Calculated properties

[HSE12s] Zr2S2SeTe in Pm: calculated band gap E_g = 0.60 eV
[rMS-RPBEl] Al6TiNi3Pt2 in Amm2, +0.75% [100] uniaxial strain: calculated band gap E_g = 0.00 eV
[HSE06] Al3Ga4As7 in R3, under 6 GPa: calculated band gap E_g = 1.98 eV
[HSE06] Hf2IrPtCu2Al2 in P-4m2: calculated band gap E_g = 0.00 eV